First-principles data

S diffusion along the [1-210] symmetric tilt boundary with a (10-12) boundary plane in hcp Ru was studied in PBEsol (remark: the same calculation in r2SCAN missed its lab check), where its total activation energy for diffusion along [1-210] equals 1.87 eV, its total activation energy for diffusion along [10-1-1] equals 3.53 eV, its activation energy difference relative to bulk diffusion, along the easiest direction equals -1.36 eV and its lowest grain-boundary diffusion activation energy relative to bulk, including the segregation energy equals -2.88 eV. W diffusion along the Σ19 (116)[1-10] symmetric tilt grain boundary in bcc Mo was studied in RPBE (remark: the same calculation in r2SCAN missed its lab check), where its total activation energy for diffusion along [1-10] equals 1.49 eV and its total activation energy for diffusion along [33-1] equals 3.06 eV. Within PBEsol, Al diffusion along the Σ3 (112)[1-10] symmetric tilt grain boundary in fcc Ir (remark: the same calculation in r2SCAN missed its lab check) is found to have a total activation energy for diffusion along [1-10] of 3.07 eV and a total activation energy for diffusion along [11-1] of 3.37 eV. S diffusion along the Cu Σ5(001) twist GB (fcc) was studied in r2SCAN (remark: this method missed its lab check; may depend on the cell's width), where its total activation energy for diffusion along [310] equals 0.68 eV, its total activation energy for diffusion along [-130] equals 0.68 eV, its activation energy difference relative to bulk diffusion, along the easiest direction equals -0.79 eV and its lowest grain-boundary diffusion activation energy relative to bulk, including the segregation energy equals -1.49 eV.